r2SCAN+rVV10 gives pentakis(dimethylamido)tantalum adsorbed on a full inhibitor layer of aniline (bound by aniline → C6H6N* + ½ H2; 2.7 per nm²), less one molecule per cell, on bare W(110) (1.48 nm² cell) (remark: not checked against measurements) a molecular adsorption energy (negative if bound) of -1.13 eV.
r2SCAN+rVV10 gives the reaction [C6H6N]H* + Ru(EtCp)2 → [C6H6N]Ru(EtCp)* + EtCpH (Ru(EtCp)2 = bis(ethylcyclopentadienyl)ruthenium) at a full inhibitor layer of aniline (bound by aniline → aniline*; 3.3 per nm²) on HfO<sub>2</sub> (amorphous, 6.7 surface F per nm²) (slab cell with a surface area of 1.19 nm²) (remark: not checked against measurements; a higher saddle may lie on the way; a spectator ligand has slipped on or left its metal; one patch of a glass that a learned potential made; the slab has a lower form) a transition-state energy (relative to the separated reactants) of 3.62 eV and an activation barrier (from the adsorbed state) of 4.47 eV.
transition-state theory on optB88-vdW//r2SCAN+rVV10 gives MoOCl4 adsorbed on Si0.5Ge0.5(100), with OH on each dimer's Si and H on its Ge, on alternate sides of the row (1.22 nm² cell) (remark: not checked against measurements; an electron probably moves on adsorption; one random arrangement of the alloy) a Arrhenius activation energy of molecular desorption (250 °C) of 1.70 eV, a log10 of the rate constant of molecular desorption in s⁻¹ (150 °C) of -3.7, a log10 of the rate constant of molecular desorption in s⁻¹ (250 °C) of 0.2, a log10 of the rate constant of molecular desorption in s⁻¹ (350 °C) of 2.8 and a log10 of the rate constant of molecular desorption in s⁻¹ (450 °C) of 4.7.
optB88-vdW//r2SCAN+rVV10 gives the reaction Mo(CO)6 → Mo(CO)5* + CO* at a full inhibitor layer of 1,2,4-triazole (bound by triazole → C2H2N3* + ½ H2; 5.6 per nm²), less one molecule per cell, on bare TiN(100) (1.78 nm² cell) (remark: not checked against measurements; from a constrained structure, not a true saddle; its electronic state is in doubt) a transition-state energy (relative to the separated reactants) of 3.40 eV, an activation barrier (from the adsorbed state) of 4.38 eV and a shift of the transition-state energy by the inhibitor (inhibited less uninhibited surface, each at its best site) of 4.22 eV.
optB88-vdW//r2SCAN+rVV10 predicts that the reaction TiI4 → TiI3* + I* at a full inhibitor layer of aniline (bound by aniline → C6H6N* + ½ H2; 1.9 per nm²), less one molecule per cell, on clean Ru(0001) surface (slab cell with a surface area of 1.57 nm²) (remark: not checked against measurements; an unconfirmed saddle; other bonds change too) has a transition-state energy (relative to the separated reactants) of -4.95 eV.
transition-state theory on r2SCAN+rVV10 gives pentakis(dimethylamido)tantalum adsorbed on a full inhibitor layer of acetic acid (bound by AcOH → C2H3O2* + ½ H2; 5.2 per nm²), less one molecule per cell, on bare cubic TaN(100), distorted (1.54 nm² cell) (remark: not checked against measurements; the ideal slab's distortion is peculiar to this cell; with estimated vibrations) a Arrhenius activation energy of molecular desorption (250 °C) of 1.10 eV, a log10 of the prefactor of molecular desorption in s⁻¹ (250 °C) of 19.6, a log10 of the rate constant of molecular desorption in s⁻¹ (150 °C) of 6.6, a log10 of the rate constant of molecular desorption in s⁻¹ (250 °C) of 9.1 and a log10 of the rate constant of molecular desorption in s⁻¹ (350 °C) of 10.8.
transition-state theory on r2SCAN+rVV10 gives (cyclopentadienyl)tris(dimethylamido)hafnium adsorbed on a full inhibitor layer of thiophene (bound by thiophene → C4H3S* + ½ H2; 4.7 per nm²), less one molecule per cell, on clean Cu(111) surface (slab cell with a surface area of 1.48 nm²) (remark: not checked against measurements; the inhibitors move aside, over an unknown barrier; with estimated vibrations) a Arrhenius activation energy of molecular desorption (250 °C) of 0.73 eV, a log10 of the prefactor of molecular desorption in s⁻¹ (250 °C) of 19.1, a log10 of the rate constant of molecular desorption in s⁻¹ (150 °C) of 10.3 and a log10 of the rate constant of molecular desorption in s⁻¹ (250 °C) of 12.0.
transition-state theory on rev-vdW-DF2//r2SCAN+rVV10 predicts that the reaction O-H* + MoCl5 → O-MoCl4* + HCl at a full inhibitor layer of aniline (bound by aniline + OH* → C6H6N* + H2O; 3.3 per nm²) on (0001) facet of hexagonal La<sub>2</sub>O<sub>3</sub> bearing 10.0 hydroxyl (OH) groups per square nanometer (lateral cell area 1.20 nm², under 10 Pa of gas) (remark: not checked against measurements; a surface atom is drawn up, over an unknown barrier; from a constrained structure, not a true saddle; other bonds change too; the adsorbed precursor is ionized, so this holds only at about one per cell; the reference layer relaxed to a lower form; the slab has a lower form; the surface has many forms, and lower ones may exist; the true top may be higher; with estimated vibrations) has a log10 of the net rate per site in s⁻¹, ignoring competing reactions (250 °C) of -5.9, a log10 of the net rate per site in s⁻¹, ignoring competing reactions (400 °C) of -4.9 and a log10 of the net rate per site in s⁻¹, ignoring competing reactions (550 °C) of -4.3.
r2SCAN+rVV10 gives the reaction O-H* + Ir(MeCp)(chd) → O-Ir(MeCp)(chd·H)* (Ir(MeCp)(chd) = (1,3-cyclohexadiene)(methylcyclopentadienyl)iridium) at a full inhibitor layer of (dimethylamino)trimethylsilane (bound by SiMe3(NMe2) + H* → SiC3H9* + C2H7N; 0.7 per nm²) on amorphous SiO<sub>2</sub> with a methylated surface, used as a model of SiOCH, having 2.8 Si-CH<sub>3</sub> and 1.4 OH per square nanometer (slab cell with a surface area of 1.45 nm²) (remark: one patch of a glass that a learned potential made; the slab may have a lower form) a Bader charge of the reacting O atom at the transition state of -1.58 e, a Bader charge of the reacting H atom at the transition state of 0.13 e, a Bader charge of the reacting Ir atom at the transition state of 0.74 e and a Bader charge of the reacting C atom at the transition state of -0.05 e.
rev-vdW-DF2//r2SCAN+rVV10 predicts that the reaction Mo(CO)5* + H2 → Mo(CO)5(H2) (which leaves the surface) on wurtzite CoO(0001) with 5.7 bridging OH per nm² (a model of cobalt's native oxide), carrying the product of Mo(CO)6 → Mo(CO)5* + CO (1.40 nm² cell) (remark: not checked against measurements; this method nearly closes the oxide's gap) has an activation barrier (from the adsorbed state) of 0.74 eV, a transition-state energy (relative to the separated reactants) of 0.66 eV, a reaction energy (from the separated reactants to the adsorbed products) of 0.30 eV, a reaction energy (from the separated reactants to the separated products) of 0.63 eV and a desorption energy of the gaseous product of 0.33 eV.
transition-state theory on optB88-vdW//r2SCAN+rVV10 gives the reaction [C2H5O]* + Ru(tmm)(CO)3 → [C2H5O]Ru(tmm)(CO)2* + CO (Ru(tmm)(CO)3 = tricarbonyl(trimethylenemethane)ruthenium) at a full inhibitor layer of ethanol (bound by EtOH + OH* → C2H5O* + H2O; 4.5 per nm²) on hydroxylated monoclinic ZrO2(-111), with 4.5 bridging OH per nm² (1.33 nm² cell, gas at 10 Pa) (remark: not checked against measurements; an unconfirmed saddle; with estimated vibrations) a Arrhenius activation energy of the reaction from the adsorbed state (250 °C) of 2.27 eV, a log10 of the rate constant of the reaction from the adsorbed state in s⁻¹ (250 °C) of -8.8, a log10 of the reverse rate constant in s⁻¹ (250 °C) of 10.5 and a log10 of the reaction probability per collision (250 °C) of -20.6.
r2SCAN+rVV10 predicts that the reaction [C4H9O3P]H* + MoF6 → [C4H9O3P]MoF5* + HF at a full inhibitor layer of butylphosphonic acid (bound by BuPO3H2 → PC4H10O3* + ½ H2; 5.9 per nm²), less one molecule per cell, on clean Mo(110) surface (slab cell with a surface area of 1.54 nm²) (remark: not checked against measurements; the reference layer relaxed to a lower form) has a reaction energy (from the separated reactants to the separated products) of -1.11 eV.
r2SCAN+rVV10 gives the reaction N-H* + Hf(MeCp)2Me(OMe) → N-Hf(MeCp)2Me* + MeOH (Hf(MeCp)2Me(OMe) = methoxo(methyl)bis(methylcyclopentadienyl)hafnium) on amorphous Si<sub>3</sub>N<sub>4</sub> functionalized with fluorine at 4.3 atoms/nm² and NH at 4.3 groups/nm² (slab cell with a surface area of 1.16 nm²) (remark: not checked against measurements; its edge-sharing tetrahedra may be unusually reactive; one patch of a glass that a learned potential made; the slab has a lower form) a reaction energy (from the separated reactants to the adsorbed products) of -0.53 eV, a reaction energy (from the separated reactants to the separated products) of 0.06 eV and a desorption energy of the gaseous product of 0.58 eV.
rev-vdW-DF2//r2SCAN+rVV10 gives the reaction Si-H* + Hf(MeCp)2Me(OMe) → Si-Hf(MeCp)2(OMe)* + CH4 (Hf(MeCp)2Me(OMe) = methoxo(methyl)bis(methylcyclopentadienyl)hafnium) on hydrogen-terminated silicon (110) surface with one H atom on each topmost Si (slab cell with a surface area of 1.25 nm²) (remark: r2SCAN+rVV10 missed its lab check on barriers) an activation barrier (from the adsorbed state) of 1.43 eV and a transition-state energy (relative to the separated reactants) of 0.86 eV.
rev-vdW-DF2//r2SCAN+rVV10 predicts that the reaction [C5H4N]H* + HfCl4 → [C5H4N]HfCl3* + HCl at a full inhibitor layer of pyridine (bound by pyridine → C5H4N* + H*; 2.0 per nm²), less one molecule per cell, on amorphous MoO3 with 4.1 OH per nm² (a model of molybdenum's native oxide) (1.46 nm² cell) (remark: not checked against measurements; one patch of a glass that a learned potential made) has a reaction energy (from the separated reactants to the adsorbed products) of 0.48 eV.
r2SCAN+rVV10 gives the reaction Ru(C5H5)Et(CO)* + H2 → Ru(C5H5)Et(CO)(H2) (which leaves the surface, with the co-reactant's H-H bond parted) on AlN(0001), with NH2 on three in four of the top Al atoms and NH3 on the rest, carrying the product of RuCpEt(CO)2 → Ru(C5H5)Et(CO)* + CO (slab cell with a surface area of 1.00 nm²) (remark: the polar slab has an unscreened field; the precursor's own reaction is doubtful) a Ru-H distance at the transition state (a bond that the reaction forms) of 2.36 Å, a Ru-N distance at the transition state (a bond that the reaction breaks) of 3.57 Å and a lower bound on the transition state's imaginary frequency of 116 cm-1.
transition-state theory on optB88-vdW//r2SCAN+rVV10 gives (1-ethyl-1,4-cyclohexadiene)(ethylbenzene)ruthenium adsorbed on OH-terminated amorphous InGaZnO<sub>4</sub> (6.9 OH nm⁻²) (slab cell with a surface area of 1.16 nm²) (remark: not checked against measurements; crowded by its periodic images; one patch of a glass that a learned potential made; the slab has a lower form) a Arrhenius activation energy of molecular desorption (250 °C) of 1.27 eV, a log10 of the rate constant of molecular desorption in s⁻¹ (150 °C) of 3.3, a log10 of the rate constant of molecular desorption in s⁻¹ (250 °C) of 6.2, a log10 of the rate constant of molecular desorption in s⁻¹ (350 °C) of 8.2 and a log10 of the rate constant of molecular desorption in s⁻¹ (450 °C) of 9.5.